Simulation summary

r2SCAN predicts that cubic LiHfCoGe (F-43m) (at the lattice parameters of LiHfIrGe) has an isotropic shear modulus μ (Hill approximation) of 54.95 GPa, a polycrystalline Young's modulus (Hill) of 135.7 GPa, an elastic stiffness c11 of 143.8 GPa, an elastic stiffness c12 of 55.86 GPa and an elastic stiffness c44 of 63.80 GPa.
r²SCAN+D3(BJ) predicts that C10H16N2O2 (P-1) (at 1.5 GPa) has a theoretical smallest valence-to-conduction band gap at the same k-point of 3.288 eV.